DFT results

## amorphous InGaZnO4 (cooled at 3 K/ps), Ga atom (bonded to 5 O at 1.87 to 2.05 Å), defect-free, quenched sample 8
HSE06 on r2SCAN geometries results
remark: such values missed their lab check; a learned potential made the glass
⁷¹Ga NMR quadrupolar coupling parameter C_Q: 10.8 MHz

## Ga2O3 with an amorphous structure, Ga atom (bonded to 4 O; 2.76 Å from the defect) at an O vacancy holding one H (charge -1; as H on metal; the missing O was bonded to 3 Ga; nearest metals Ga at 1.7 Å, Ga at 1.9 Å, Ga at 2.3 Å, Ga at 3.4 Å and Ga at 3.6 Å)
LAK on r2SCAN geometries results
remark: such values missed their lab check; a learned potential made the glass; metals trap two of the electrons, and in HSE06 such forms are almost never as stable as charge +1
⁷¹Ga NMR quadrupolar coupling parameter C_Q: 20.6 MHz